DFT results

Compound; Method; Remark; Rate per path of hopping in the easiest direction (25 °C) [s⁻¹]; Rate per path of hopping in the easiest direction (100 °C) [s⁻¹]; Rate per path of hopping in the easiest direction (250 °C) [s⁻¹]; Rate per path of hopping in the easiest direction (400 °C) [s⁻¹]
a single W adatom on Cu(111) under 3% of biaxial compression; transition-state theory on PBEsol with r2SCAN+rVV10's prefactor; "not checked against measurements; only a scale, as the barrier is under 3 kT"; 2.1e+11; 3e+11; 4.4e+11; 5.4e+11